Computed values

* AgReO4 [P-1]: r2SCAN magnetic moment 0.00 μB/atom
* zeta′-Au5Sn: PBE magnetic moment 0.00 μB/atom
* RbClF6 [R-3]: r2SCAN+rVV10 magnetic moment 0.00 μB/atom
* anti-K2NiF4-type K4OBr2: r2SCAN magnetic moment 0.00 μB/atom